Computed values

formula & symmetry & method & electronic dielectric constant used for the polaron calculation \\
\hline
Mg2P2Se6 & P-31m & perturbation theory for the dielectric response (r2SCAN) & 5.95 \\
Be$_3$PoBr$_4$ & P1, No. 1 & perturbation theory for the dielectric response (r2SCAN) & 4.11 \\
spinel HgAl$_2$Se$_4$ & - & perturbation theory for the dielectric response (r2SCAN) & 8.62 \\
NaCl-type MgSe & - & perturbation theory for the dielectric response (r2SCAN) & 5.76 \\
LuRb$_3$P$_2$ & #72 & perturbation theory for the dielectric response (r2SCAN) & 4.81 \\
BiI$_2$Cl & C2/m, No. 12 & perturbation theory for the dielectric response (r2SCAN) & 5.89 \\
Li$_2$PbS$_2$ & P$\bar{3}$m1, No. 164 & perturbation theory for the dielectric response (r2SCAN) & 6.27 \\
NaMgP & P4/nmm, No. 129 & perturbation theory for the dielectric response (r2SCAN) & 5.91 \\